1. Ru(Me-amd)(CO)2 adsorbed on Ru(10-11), Me-amd: N,N'-dimethylacetamidinate: rev-vdW-DF2 shortest bond from adsorbate Ru to surface Ru 2.59 Å, shortest bond from adsorbate N to surface Ru 2.04 Å, shortest bond from adsorbate C to surface Ru 2.01 Å, Ru-N bond length within the adsorbate 2.12 Å, longest C-N bond length within the adsorbate 1.48 Å, C-C bond length within the adsorbate 1.51 Å
2. SiIOC(CH3)(CHC(CH3)(O)) adsorbed on Ru/Si-terminated CsCl-type RuSi(110): rev-vdW-DF2 O-Si bond length within the adsorbate 1.76 Å, Si-I bond length within the adsorbate 2.51 Å
3. amorphous HfO2 with 6.7×10¹⁴ OH/cm², (cyclopentadienyl)tris(dimethylamido)zirconium adsorbed, surface cell area 1.19 nm²: transition-state theory on optB88-vdW//r²SCAN+rVV10 (remark: not checked against measurements; includes a rearrangement of the surface; one patch of a glass that a learned potential made) Arrhenius activation energy of molecular desorption (250 °C) 1.63 eV, log10 of the rate constant of molecular desorption in s⁻¹ (150 °C) 2.9, log10 of the rate constant of molecular desorption in s⁻¹ (250 °C) 6.6, log10 of the rate constant of molecular desorption in s⁻¹ (350 °C) 9.2, log10 of the rate constant of molecular desorption in s⁻¹ (450 °C) 11.0
4. wurtzite AlN with germanium substituted on 6.25% of cation sites and a compensating cation-vacancy concentration of 2.08% of cation sites, stress-free, Al44Ge3N48 SQS supercell, one configuration: r²SCAN+rVV10 density 3.449 g/cm³, effective polar phonon frequency (perpendicular to c) 663 cm-1, effective polar phonon frequency (along c) 577 cm-1
5. the reaction Al(CH3CH(CH2)CH3)2F* → Al(CH3CH(CH2)CH3)F* + CH3CH(CH2)CH3* on Al-terminated γ-TiAl(110): RPBE//rev-vdW-DF2 activation barrier from the adsorbed reactant 0.09 eV, energy of the transition state relative to the gas-phase reactant -0.28 eV
6. LaOs2Si2 (I4/mmm), r2SCAN structure: PBEsol + Boltzmann transport with a constant mean free path (remark: the same calculation in r2SCAN missed its lab check; so anisotropic that a polycrystal's value can lie far from the mean) ordinary weak-field Hall coefficient at 295 K (negative if electron-like) (field along a) 2.10 ×10⁻¹⁰ m³/C, ordinary weak-field Hall coefficient at 295 K (negative if electron-like) (field along c) 5.47 ×10⁻¹⁰ m³/C, ordinary weak-field Hall coefficient at 295 K (negative if electron-like) (averaged over directions) 3.22 ×10⁻¹⁰ m³/C
7. trigonal BaSi2 (P-3m1, #164): RPBE + Boltzmann transport with electron-phonon scattering (remark: the same calculation in r2SCAN missed its lab check on Hall coefficients for a constant mean free path) ordinary weak-field Hall coefficient at 295 K (negative if electron-like) (field along a) -3.74 ×10⁻¹⁰ m³/C, ordinary weak-field Hall coefficient at 295 K (negative if electron-like) (field along c) -5.77 ×10⁻¹⁰ m³/C, ordinary weak-field Hall coefficient at 295 K (negative if electron-like) (averaged over directions) -4.41 ×10⁻¹⁰ m³/C, phonon-limited Hall mobility at 295 K (from the means over directions) 13 cm²/(V s)
8. amorphous HfO2 with one added Co atom, charge state +1, EF at midgap, averaged over the lowest-energy site of each cell: HSE06 on r²SCAN geometries (remark: not checked against measurements; a learned potential made the glass) solution energy (against a free Co atom) -2.91 eV
9. polar orthorhombic (Pca21) HfO2 with La on 6.25% of the cation sites and compensating vacancies on 1.56% of the O sites, stress-free, Hf30La2O63 SQS supercell, one configuration: DFT-HSE06 (remark: not checked against measurements) lattice constant a 5.280 Å, lattice constant b 5.062 Å, lattice constant c 5.108 Å
10. gas-phase dissociative ionization e⁻ + Zn(tBu) → Zn⁺ + tBu + 2 e⁻: r²SCAN-D4//ωB97X-D3(BJ) (remark: not checked against measurements) thermochemical threshold energy at 0 K 9.70 eV
11. amorphous InGaZnO4 of low density (4.75 g/cm³), Zn atom (bonded to 4 O; 3.64 Å from the defect) at interstitial H (charge -1; as H on metal; nearest metals Ga at 1.7 Å, Zn at 1.7 Å, Zn at 3.4 Å, In at 3.6 Å and Zn at 3.6 Å): HSE06 on r²SCAN geometries (remark: such values missed their lab check; a learned potential made the glass; usually not the lowest form at this charge) quadrupole coupling C_Q of ⁶⁷Zn -8.3 MHz
12. amorphous SiO2 with 4.1 OH per nm², reaction O-H* + Ru(EtCp)2 → O-Ru(EtCp)* + EtCpH (Ru(EtCp)2 = bis(ethylcyclopentadienyl)ruthenium) at a full inhibitor layer of (3-aminopropyl)triethoxysilane (bound by APTES + H* → SiC7H18NO2* + C2H6O; 1.4 per nm²), 1.45 nm² cell: r²SCAN+rVV10 (remark: not checked against measurements; an unconfirmed saddle; one patch of a glass that a learned potential made; the slab has a lower form) transition-state energy (relative to the separated reactants) 1.78 eV, activation barrier (from the adsorbed state) 2.65 eV
13. clean copper (111) surface, reaction Ru(EtCp)2 → C14H17Ru* + H* (by C-H scission; Ru(EtCp)2 = bis(ethylcyclopentadienyl)ruthenium) at a full inhibitor layer of acetic acid (bound by AcOH → C2H3O2* + ½ H2; 6.7 per nm²), less one molecule per cell,, surface cell area 1.48 nm²: r²SCAN+rVV10 (remark: an unconfirmed saddle; the inhibitors move aside, over an unknown barrier) reacting C-H distance at the transition state 1.92 Å, reacting H-Cu distance at the transition state 1.61 Å, reacting C-Cu distance at the transition state 2.12 Å
14. F_O in amorphous In-Ga oxide (In:Ga = 2:1), at EF = E_CBM, against ½F2 and ½O2: DFT-HSE06 (remark: a learned potential made the glass; not checked against measurements; some of its traps are shallow in r2SCAN, and may ionise in a larger cell) standard deviation over sites of the formation energy (charge -1) 0.53 eV
15. BHOH* dissociation to BOH* + H* at the (110) surface of tungsten: optB88-vdW//rev-vdW-DF2 (remark: the same calculation in rev-vdW-DF2 missed its lab check) activation barrier from the adsorbed reactant 0.19 eV
16. alpha-Ge, interstitial Sb atom, in the lowest-lying minimum on its diffusion path: DFT-r2SCAN (remark: a rival form or path lies close; this method missed its lab check) relaxation volume (charge +1, Fermi level at the valence band top) 36.3 Å³, relaxation volume (charge +1, Fermi level at the conduction band bottom) 43.8 Å³
17. Ti(0001) + 0.8 F nm⁻² (terrace), etch step *TiF + *F → TiF2(g) (the Ti is an adatom, and takes F from the terrace), 1.19 nm² supercell: rev-vdW-DF2//r²SCAN+rVV10 (remark: not checked against measurements; a higher saddle may lie on the way; its electronic state is in doubt; r2SCAN+rVV10's magnetism here may be an artefact) activation barrier 0.67 eV, reverse barrier (from the adsorbed products) 0.13 eV
18. gas-phase reaction Al(CH3)ClF → Al(CH3)Cl + F: ωB97M-V//PBE0-D3(BJ) (remark: not checked against measurements) reaction enthalpy at 298 K 659.0 kJ/mol
19. intermetallic Al5W (P6_322, #182), missing Al atom, Al(6g) site: r²SCAN + dilute-defect thermodynamics (remark: not checked against measurements) effective formation energy at low temperature (stoichiometric crystal) 1.55 eV
20. gas-phase dissociative ionization e⁻ + GaMe(SMe) → Ga(SMe)⁺ + CH3 + 2 e⁻: PBE0-D3(BJ)//ωB97X-D3(BJ) (remark: not checked against measurements) thermochemical threshold energy at 0 K 9.43 eV
21. reaction H2* → 2 H* on Al-terminated Al3Ti(110): harmonic transition-state theory on optB88-vdW//rev-vdW-DF2 (remark: the same calculation in rev-vdW-DF2 missed its lab check on barriers; DFT didn't follow the whole path) log10 of the forward rate constant in s⁻¹ (200 °C) 5.2, log10 of the forward rate constant in s⁻¹ (300 °C) 6.0, log10 of the forward rate constant in s⁻¹ (400 °C) 6.6, log10 of the backward rate constant in s⁻¹ (300 °C, per site at unit coverages) 7.8, log10 of the reaction probability per collision from the gas (300 °C) -5.1
22. exchange reaction SiBr4(g) + Al(CH3)3(g) → SiBr3CH3(g) + Al(CH3)2Br(g): PBE0-D3(BJ)//ωB97X-D3(BJ) (remark: not checked against measurements) activation enthalpy at 298 K (from separated reactants, singlet path) 65.5 kJ/mol
23. bare, unpassivated (110) RuAl, surface Al atom (bonded to 6 Ru and 3 Al, and to C and Co of the adsorbate; 0.1 Å below the adsorbate-free surface's top heavy atom) beside intact adsorbed dicobalt hexacarbonyl tert-butylacetylene, adsorption density 1.00 nm⁻²: r²SCAN ΔSCF on r²SCAN+rVV10 geometries (remark: its lab check passed, but had no case like this; its calibration, in a metal, may not carry over; at best metastable, as a reacted form is lower) core-level Al 2p3/2 binding energy (from the Fermi level, calibrated to one measured line) 72.01 eV
24. polar orthorhombic (Pca21) Hf0.5Zr0.5O2 with Bi on 12.5% of the cation sites and compensating vacancies on 3.12% of the O sites, stress-free, one quasi-random Hf14Zr14Bi4O62 cell, uniform polarization reversal with oxygen crossing the cation planes, through Pbcm: DFT-PBEsol (remark: the same calculation in r2SCAN+rVV10 missed its lab check; real films switch at far lower fields) intrinsic coercive field from the path's steepest slope (forward) 16.6 MV/cm, intrinsic coercive field from the path's steepest slope (backward) 14.6 MV/cm